Calculated properties

With scalar-relativistic Hartree-Fock, we obtain for a pair of neutral Mo and Pb atoms in vacuum (lowest electronic state obtained, classical binary collision, repulsive part of the potential only, energy in the centre-of-mass frame) (remark: not checked against measurements) a diffusion cross section at 100 eV of 5.94 Å², a diffusion cross section at 300 eV of 3.71 Å², a diffusion cross section at 1000 eV of 2.10 Å² and a diffusion cross section at 3000 eV of 1.17 Å².

Calculations on gaseous CoF with PBE0-D3(BJ) yield an electric dipole moment of 4.08 D, a HOMO energy, E_HOMO of -6.04 eV, a computed ΔE_HOMO-LUMO of 2.81 eV, a ZPVE of 4.0 kJ mol⁻¹, a standard entropy S° at 298 K of 232 J/(mol K) and a harmonic wavenumber of the most intense infrared absorption of 666 cm-1.

Calculations on one Ru adatom on the Cu(110) surface biaxially compressed by 3% with transition-state theory on r²SCAN+rVV10 (remark: not checked against measurements; the adatom is metastable, as it's lower once it enters or rearranges the surface) yield a Γ_hop per path in the second easiest direction at 25 °C of 1.8e-19 s⁻¹, a Γ_hop per path in the second easiest direction at 100 °C of 3.8e-13 s⁻¹, a Γ_hop per path in the second easiest direction at 250 °C of 6.1e-06 s⁻¹ and a Γ_hop per path in the second easiest direction at 400 °C of 0.061 s⁻¹.

With RPBE, we obtain for the Σ = 11 (113) symmetrical tilt boundary about [1-10] in f.c.c. gold (remark: the same calculation in r2SCAN missed its lab check; sensitive to the k-points) a γ_GB of 0.109 J/m2.

With r2SCAN, we obtain for WSi2 in I4/mmm (C11b phase, tensile loading in the [001] direction with the other stresses relaxed, hydrostatic pressure fixed at 4 GPa, stress and strain measured from the hydrostatically loaded state) (remark: past the first instability in r2SCAN) a bond distance r_W–Si (bond with the largest elongation, ε_tensile = 10%) of 2.885 Å, a bond distance r_W–Si (bond with the largest elongation, ε_tensile = 12.5%) of 2.964 Å, a bond distance r_W–Si (bond with the largest elongation, ε_tensile = 15%) of 3.051 Å, a bond distance r_W–Si (bond with the largest elongation, ε_tensile = 17.5%) of 3.138 Å, a bond distance r_W–Si (bond with the largest elongation, ε_tensile = 20%) of 3.232 Å and a bond distance r_W–Si (bond with the largest elongation, ε_tensile = 22.5%) of 3.321 Å.

Calculations on the gas-phase reaction Hf(NMe2)3(OEt) → HfH(NMe2)3 + MeCHO with CCSD(T)//PBE0-D3(BJ) (remark: not checked against measurements; the saddle lies below the separated products; a lower saddle may have been missed) yield an enthalpy of activation at 298 K (one step) of 213.5 kJ mol⁻¹.

With RPBE on rescaled rev-vdW-DF2 geometries, we obtain for a layer of atomic N on the Rh(111) surface (N at a coverage of 10.6 × 10¹⁸ atoms m⁻²) (remark: the same calculation in rev-vdW-DF2 missed its lab check on pure metals; metastable, as a structure with two adatoms bonded lies lower) a mean adsorption energy per N atom (N taken from gaseous NH3 minus 3/2 H2, negative if exothermic) of 1.42 eV.

Calculations on the reaction O-H* + Hf(NMe2)4 → O-Hf(NMe2)3* + HNMe2 (Hf(NMe2)4 = tetrakis(dimethylamido)hafnium) on OH- and NH-terminated β-Si3N4(0001) (6.0 OH/nm², 6.0 NH/nm²) (at a gas pressure of 10 Pa, in a 1.50 nm² simulation cell) with transition-state theory on optB88-vdW//r²SCAN+rVV10 (remark: r2SCAN+rVV10 missed its lab check on sticking probabilities; a lower path may exist; the slab has a lower form) yield a log10 of the site-normalized net reaction rate in s⁻¹ at 150 °C, with competing channels neglected of 4.1, a log10 of the site-normalized net reaction rate in s⁻¹ at 250 °C, with competing channels neglected of 4.1, a log10 of the site-normalized net reaction rate in s⁻¹ at 350 °C, with competing channels neglected of 4.0 and a log10 of the site-normalized net reaction rate in s⁻¹ at 450 °C, with competing channels neglected of 4.0.

With PBE0-D3(BJ) on r²SCAN+rVV10 geometries, we obtain for one HCl molecule in glassy SiO2 (min.-energy site, 1 cell, d(center–nearest atom) = 3.11 Å in pristine glass, min. contact d(H···O) = 1.85 Å) (remark: not checked against measurements; a learned potential made the glass) a dissolution energy (referenced to the free gas, negative if favorable) of -0.39 eV.

Calculations on the reaction B-O + NH3 → B-NH2 + H-O of one molecule with one B-O bond in borophosphosilicate glass with three B and two P to 14 Si (modelled as Si28B6P4O75) (mean over 3 typical bonds) with PBE0-D3(BJ) on r²SCAN+rVV10 geometries (remark: the same calculation in r2SCAN+rVV10 missed its lab check on reaction energies; the glass is a bond-switching model) yield an energy of the product minus that of the free molecule plus the empty glass of 0.14 eV.

With PBEsol on rescaled r²SCAN geometries, we obtain for an unsupported (111) film with a thickness of 1.24 nm, made of NiSi2 in Fm-3m (12 atomic planes, both surfaces ending in Si 0.78 Å above the adjacent Ni plane as cut) (remark: this method missed its lab check on elements' work functions) a work function Φ of 4.58 eV.

With r2SCAN, we obtain for an In atom (bonded to 5 O; 2.82 Å from the defect) at an O vacancy (charge +2; the missing O was bonded to 2 In and 1 Zn; nearest metals In at 2.3 Å, In at 2.4 Å, Zn at 2.8 Å, In at 2.8 Å and In at 3.1 Å) in amorphous phase of In-Ga-Zn-O with 2:1:2 cation stoichiometry (remark: not checked against measurements; a learned potential made the glass; without the cell's charged background, about 0.2 eV higher per unit of positive charge; with the core hole its sign may differ) an initial-state In 1s core-level binding energy shift relative to the In average in the defect-free film of 0.31 eV and an initial-state In 1s core-level shift (CLS) from the same atom's binding energy in the pristine structure of 0.03 eV.